- scandium hafnium iron telluride (Sc$_3$Hf$_3$FeTe$_2$) (Amm2, orthorhombic): MACE-MPA-0 (machine-learned potential) B$_0$ 76 GPa
- calcium tin telluride (CaSn$_3$Te$_4$) (Pm$\bar{3}$m, cubic): DFT (PBEsol) B$_0$ 47 GPa